2H-SnS2 (P-3m1) by PBE0 (remark: of the electrons alone, at long wavelengths) → refractive index 2.28, birefringence Δn 0.709 [expt.: refractive index = 2.72 (CdI2 type, single crystal, at 2100 nm, in the basal plane, 300 K, reflectivity), size of the birefringence = 0.69 (CdI2 type, single crystal, at 690 nm)]
zinc-blende CuCl (F-43m) by PBE (remark: of the electrons alone, at long wavelengths) → refractive index 2.29, birefringence Δn 0.000 [expt.: refractive index = 1.97 (typical value)]